Calculated properties

According to r²SCAN, Ta₃W₃SiGe₂ (space group P-6, #174) has a density of 14.81 g/cm³, a mean distance to the nearest neighbour of 2.573 Å, a lattice constant a of 7.006 Å, a lattice constant c of 3.343 Å, a mean distance from Si to its 6 nearest neighbours of 2.620 Å and a mean distance from Ge to its 6 nearest neighbours of 2.600 Å.
According to r²SCAN, Pt₂Fe₂NiSi₂ (space group Cm, #8) has a density of 11.36 g/cm³, a mean distance to the nearest neighbour of 2.403 Å, a lattice constant a of 8.210 Å, a lattice constant b of 3.785 Å, a lattice constant c of 6.013 Å and a β of the conventional cell of 105.2 °.
At the r²SCAN level, Ba₆Sn₃Al₂In (space group Cm, #8) shows a density of 4.153 g/cm³, a mean distance to the nearest neighbour of 3.115 Å, a lattice constant a of 8.132 Å, a lattice constant b of 14.08 Å, a lattice constant c of 9.815 Å and a β of the conventional cell of 106.3 °.
According to r²SCAN, Hf2TiMo9 (space group Immm) has a density of 10.72 g/cm³, a mean distance to the nearest neighbour of 2.709 Å, a lattice constant a of 4.500 Å, a lattice constant b of 9.082 Å, a lattice constant c of 9.617 Å and a mean distance from Ti to its 14 nearest neighbours of 2.939 Å.
At the r²SCAN level, Rh₂MoWO₁₀ (space group Pmm2, #25) shows a density of 6.758 g/cm³, a mean distance to the nearest neighbour of 1.897 Å, a lattice constant a of 3.755 Å, a lattice constant b of 6.855 Å, a lattice constant c of 6.161 Å and a mean distance from Mo to its 5 nearest neighbours of 1.908 Å.
At the HSE level, PbAl2S4 (space group P4/nbm) shows a density of 3.974 g/cm³, a mean distance to the nearest neighbour of 2.378 Å, a lattice constant a of 7.420 Å, a lattice constant c of 5.912 Å and a mean distance from Pb to its 8 nearest neighbours of 3.138 Å. Experiment gives PbAl2S4 (tetragonal) a density of 4.08 g/cm³ (X-ray density).
At the r²SCAN level, BaMgCu (space group P-62m, #189) shows a density of 4.361 g/cm³, a mean distance to the nearest neighbour of 3.083 Å, a lattice constant a of 8.273 Å, a lattice constant c of 4.339 Å and a mean distance from Cu to its 6 nearest neighbours of 3.135 Å.
According to r²SCAN, Ca₂Ag₄SnGe₃ (space group Amm2, #38) has a density of 6.574 g/cm³, a mean distance to the nearest neighbour of 2.715 Å, a lattice constant a of 6.244 Å, a lattice constant b of 6.170 Å, a lattice constant c of 11.12 Å and a mean distance from Ge to its 5 nearest neighbours of 2.613 Å.
According to GGA-PBEsol, UNi₃Pt₂ (space group Imm2, #44) has a density of 15.38 g/cm³, a mean distance to the nearest neighbour of 2.574 Å, a lattice constant a of 4.830 Å, a lattice constant b of 5.190 Å, a lattice constant c of 6.931 Å and a mean distance from Pt to its 6 nearest neighbours of 2.517 Å.
According to GGA-PBEsol, YCd₃ (space group Immm, #71) has a density of 8.153 g/cm³, a mean distance to the nearest neighbour of 3.042 Å and a mean distance from Y to its 8 nearest neighbours of 3.043 Å.
According to r²SCAN, Rb₄CaCdSn₂ (space group C2/m, #12) has a density of 3.320 g/cm³, a mean distance to the nearest neighbour of 3.400 Å, a lattice constant a of 9.475 Å, a lattice constant b of 11.60 Å, a lattice constant c of 6.677 Å and a β of the conventional cell of 93.70 °.
At the r²SCAN level, Sc₆Pd₄CuAg (space group I4/mmm, #139) shows a density of 6.606 g/cm³, a mean distance to the nearest neighbour of 2.856 Å, a lattice constant a of 4.675 Å, a lattice constant c of 19.94 Å, a mean distance from Cu to its 8 nearest neighbours of 2.892 Å and a mean distance from Ag to its 8 nearest neighbours of 2.892 Å.